Simulation summary

gaseous IrHCl2, name: dichlorohydridoiridium
functional: G0W0@ωB97X-D3(BJ)//ωB97X-D3(BJ)
remark: not checked against measurements
binding energy of occupied level 13 counted down from the HOMO, degenerate levels counted once: 14.5 eV
binding energy of occupied level 14 counted down from the HOMO, degenerate levels counted once: 15.2 eV
binding energy of occupied level 15 counted down from the HOMO, degenerate levels counted once: 15.7 eV
binding energy of occupied level 16 counted down from the HOMO, degenerate levels counted once: 24.9 eV
binding energy of occupied level 17 counted down from the HOMO, degenerate levels counted once: 25.6 eV

gaseous W(PF3)4, name: tetrakis(trifluorophosphine)tungsten
functional: G0W0@ωB97X-D3(BJ)//ωB97X-D3(BJ)
remark: not checked against measurements
binding energy of occupied level 13 counted down from the HOMO, degenerate levels counted once: 18.2 eV
binding energy of occupied level 14 counted down from the HOMO, degenerate levels counted once: 18.9 eV
binding energy of occupied level 15 counted down from the HOMO, degenerate levels counted once: 19.3 eV
binding energy of occupied level 16 counted down from the HOMO, degenerate levels counted once: 19.6 eV
binding energy of occupied level 17 counted down from the HOMO, degenerate levels counted once: 22.1 eV
binding energy of occupied level 18 counted down from the HOMO, degenerate levels counted once: 22.7 eV